crystal; symmetry; functional; result
MnCoSn4; I4/m; DFT (r2SCAN); "nearest neighbours (Mn–Co) 2.70 Å; nearest neighbours (Co–Sn) 2.71 Å; nearest neighbours (Mn–Sn) 2.86 Å"
niobium zinc nitride (Nb3ZnN); #63; DFT (r2SCAN); "nearest neighbours (Nb–N) 2.15 Å; nearest neighbours (Nb–Zn) 2.65 Å"
Rh3IrIn4 intermetallic; #123; DFT (r2SCAN); "nearest neighbours (Rh–In) 2.77 Å; nearest neighbours (Ir–In) 2.80 Å"
Hf3CTe; #63; DFT (r2SCAN); "nearest neighbours (Hf–C) 2.26 Å; nearest neighbours (Hf–Te) 2.89 Å"